Calculated properties

With HSE06, we obtain for Pt2Sn2MoWS12 in C2 a calculated smallest direct gap of 0.681 eV.
Calculations on Pb5CdSeTe5 in P3m1 with HSE03 yield a calculated smallest direct gap of 1.123 eV.
Calculations on Ga3B2As5 in Imm2 with HSE06 yield a calculated smallest direct gap of 1.396 eV.
With HSE06, we obtain for Mg2Cd5STe6 in Cm (+1% uniaxial strain along [010]) a calculated smallest direct gap of 1.798 eV.
Calculations on Ga4AlAs3Sb2 in Imm2 (at 2 GPa) with LAK yield a calculated smallest direct gap of 1.068 eV.
Calculations on Cd2Zn5Te7 in R3m (+0.5% biaxial strain parallel to (0001)) with PBEsol yield a calculated smallest direct gap of 0.840 eV.
Calculations on GeSnO3 in Pm-3m with HSE06 yield a calculated smallest direct gap of 3.533 eV and a median energy of the optical transitions of 6.165 eV.
With optPBE-vdW, we obtain for ordered In0.25Al0.75P0.5Sb0.25As0.25 in Cm (+1% biaxial strain parallel to (100)) a calculated smallest direct gap of 0.815 eV.
Calculations on ZrHfSnSe6 in P3m1 with HSE06 yield a calculated smallest direct gap of 1.710 eV.
With HSE06, we obtain for La6UO12 in R-3 (+1.5% biaxial strain parallel to (0001)) a calculated smallest direct gap of 3.748 eV and a hole mass (harmonic mean over directions) of 3.130 m_e.
Calculations on ordered In0.625Ga0.375Se0.875S0.125 in P3m1 ((0001)-plane biaxial strain: +2.4%, cell clamped out of plane) with TASK yield a calculated smallest direct gap of 1.164 eV.
With HSE12s, we obtain for ordered AlTe0.5Se0.5 in P-3m1 a calculated smallest direct gap of 2.210 eV.
Calculations on ordered Cd0.75Zn0.25Se in P-43m (same cell size and shape as Cd3ZnS4) with HSE06 yield a calculated smallest direct gap of 2.128 eV and a hole mass (harmonic mean over directions) of 0.286 m_e.
Calculations on CaS2C2O6F6 in R-3 (+2.4% biaxial strain parallel to (0001)) with HSE06+D3(BJ) yield a calculated smallest direct gap of 8.604 eV.
With HSE12, we obtain for rock-salt SnTe in Fm-3m (under uniaxial strain of -0.8% in the [001] direction) a calculated smallest direct gap of 0.274 eV, an energy relative to the unstrained cell of 0.835 meV/atom and a uniaxial stress, positive in tension of -1.101 GPa. In the lab, unstrained SnTe (rock-salt, Fm-3m) shows a band gap of 0.3 eV (0 K, direct).
With r2SCAN+rVV10, we obtain for WCl3Br in C2/m a calculated smallest direct gap of 0.512 eV.
Calculations on MgSbTe2Br in C2/m (same cell size and shape as MgSbTe2I) with r2SCAN yield a calculated smallest direct gap of 1.538 eV.
With evGW0@r2SCAN, we obtain for Be2Cd3SSe4 in I-4m2 (+3% biaxial strain in the (001) plane) a calculated smallest direct gap of 2.265 eV.
Calculations on Li2Bi2O2SSe in P4mm with revM11 yield a calculated smallest direct gap of 6.977 eV.
Calculations on Mg3CdF8 in Cmmm (-1.5% biaxial strain in the (100) plane) with HSE06@PBE yield a calculated smallest direct gap of 7.506 eV.
With TM, we obtain for ordered Sb2AsTe0.5S1.5 in Cm (uniaxial ε_[010] = +1.6%, ε⊥ = 0) a calculated smallest direct gap of 0.309 eV.
Calculations on ScHf2NbO8 in I-4m2 (same cell size and shape as AlHf2NbO8) with HSE06 yield a calculated smallest direct gap of 4.583 eV and a hole mass (harmonic mean over directions) of 2.816 m_e.
With HSE06, we obtain for ordered In0.5Al0.5Se in I-42d a calculated smallest direct gap of 2.347 eV and a hole mass (harmonic mean over directions) of 0.468 m_e.
With HSE06, we obtain for ordered Mg0.2Zn0.8Se0.8Te0.2 in Imm2 (-3.6% biaxial strain parallel to (001)) a calculated smallest direct gap of 2.149 eV.